First-principles data

Compound  Symmetry  System  Method  Remark  Density of states within about 0.2 eV of the Fermi level [states/eV per atom]
MnAlTe4 (manganese aluminum telluride)  P2/m  2D form, 1 layer  optB88-vdW  doubtful  0.394
NbPd3Zn2 intermetallic  P4/mmm  -  DFT-HSE06  -  0.302
Zr3Ti2TaN6  C2/m  (010) surface, 14.0 Å film  DFT-r2SCAN  -  0.419
YbNi2Ge2 (ytterbium nickel germanide)  I4/mmm  (100) surface plane, 6.0 Å film  DFT-PBEsol  doubtful  1.407
SrPd5Bi2 intermetallic  -  (001) thin film, about 12 Å thick (on the ordered crystal's own axes), with Pb for the outermost Bi  SCAN+rVV10  -  0.789
Au5Cu3  P4/mmm  -  DFT-PBEsol  -  0.306
Y2NiIn intermetallic  P4/mmm  (110) surface plane, 12.0 Å film  DFT-r2SCAN  -  0.647
NbNi2 intermetallic  P63/mmc  (10-10) surface plane, 8.2 Å film  HSE03  -  0.931